Calculated properties

Calculations on near-interface oxygen vacancy in a-Al2O3/a-SiO2 (4.4 Å from interface 1 in a-Al2O3, coordinated by 3 Al) with DFT (r2SCAN) (remark: one site in one model; one charge is only metastable; the glass itself may hold the carrier; the same calculation in HSE06 missed its lab check) yield a thermodynamic transition level ε(0/-1) relative to the valence band maximum of amorphous Al2O3 of 4.54 eV, a thermodynamic transition level ε(0/-2) relative to the valence band maximum of amorphous Al2O3 of 4.49 eV and a thermodynamic transition level ε(-1/-2) relative to the valence band maximum of amorphous Al2O3 of 4.44 eV.
With RPBE, we obtain for pseudomorphic Pd on Hf(0001) (remark: the same calculation in r2SCAN+rVV10 missed its lab check on wetting; the slab's magnetism may be an artefact) a cohesive energy per atom of the first monolayer on the substrate, including film–substrate bonding, vs. free atoms (positive = bound) of 4.39 eV and an overlayer-to-subsurface energy difference per atom, E_sub − E_surf, for the first ML capped by one substrate layer of 0.70 eV.
Calculations on a metal with a share of the trapped electrons at an O vacancy (charge 0) in amorphous InZnO_x (In/Zn = 1/5) with r2SCAN ΔSCF (remark: not checked against measurements; a learned potential made the glass; some sites may ionize in a larger cell) yield a mean In 3d core-level binding-energy shift over 5 In sites (relative to the In mean in the defect-free film) of -0.22 eV, a minimum In 3d core-level binding-energy shift over 5 In sites (relative to the In mean in the defect-free film) of -0.49 eV, an E_b(In 3d, highest of 5 In sites) − E_b(In 3d, defect-free film mean) of 0.06 eV, an intersite spread in the chemical shift of the In 3d photoelectron binding energy (1σ, restricted to the 5 sites where that atom is In) of 0.21 eV, a mean Zn 2p core-level binding-energy shift over 9 Zn sites (relative to the Zn mean in the defect-free film) of -0.03 eV and a minimum Zn 2p core-level binding-energy shift over 9 Zn sites (relative to the Zn mean in the defect-free film) of -0.45 eV.
With ωB97M-V//r2SCAN+rVV10, we obtain for the etch step HCl(g) → Cl (held as an anion, near the surface but with no covalent bond to it) + H (on 1 O) (HCl splitting its H-Cl bond, starting over Ga and O) on a-InGaZnO4 with 6.9 OH/nm² (in-plane supercell area: 1.16 nm2) (remark: not checked against measurements; one patch of a glass that a learned potential made; other bonds change too; the surface is metastable, as it has a lower form) a ΔE of the same dissociation (separated reactants → most stable product found, not necessarily bonded as written) of -1.97 eV.
Calculations on Cu at the Σ3 (111)[1-10] symmetric tilt grain boundary (coherent twin) in fcc Rh (1.33 solute atoms per nm²) with RPBE (remark: the same calculation in r2SCAN missed its lab check) yield a minimum segregation energy over all sites, relative to the most stable bulk Rh site (negative if bound) of -0.09 eV.
Calculations on AlMe2(OiPr) adsorbed on Si0.5Ge0.5(100)-(2×1), with one H on each dimer atom (0.82 intact molecules per nm²) with rev-vdW-DF2//r2SCAN+rVV10 (remark: not checked against measurements; one random arrangement of the alloy; counts from the monomer, though the vapour can be largely dimers; at best metastable, as a reacted form is lower in r2SCAN+rVV10) yield an adsorption energy (negative if bound) of -0.55 eV.
Calculations on RuHfSi [Ima2] (r2SCAN-optimized geometry with lattice parameters c < a < b) with PBEsol + Boltzmann transport with a constant relaxation time (remark: the same calculation in r2SCAN missed its lab check on Hall coefficients for a constant mean free path; so anisotropic that a polycrystal's value can lie far from the mean) yield an ordinary low-field Hall coefficient R_H for B ∥ a at 295 K (negative for electrons) of 7.67 ×10⁻¹⁰ m³/C, a low-field Hall coefficient R_0 for H ∥ b at T = 295 K of 3.10 ×10⁻¹⁰ m³/C, a normal Hall coefficient at 295 K in a weak magnetic field parallel to c (negative for n-type conduction) of -2.95 ×10⁻¹⁰ m³/C and an ordinary ⟨R_H⟩ (295 K, B → 0, orientation average) of 2.60 ×10⁻¹⁰ m³/C.
Calculations on an isolated [110] wire in vacuum, 0.58 nm in diameter, of moly disilicide [I4/mmm] (wire stoichiometry Mo3Si6, 9 atoms in the 1D unit cell) with RPBE on rescaled r2SCAN geometries (remark: partly reconstructed from the ideal cut) yield a Fermi-level density of states D(E_F) after broadening (E_F lying in the energy gap) of 0.0239 states/(eV atom).